## monoclinic HfO2 (space group P2_1/c, #14), pair made of a C-for-O substitution and a Zr-for-Hf substitution, defect charge +4, O site with CN = 3, C1 point symmetry
r2SCAN results
average C–O bond length over 2 bonds to the defect C: 1.313 angstrom
total spin moment m_spin: 0 Bohr magnetons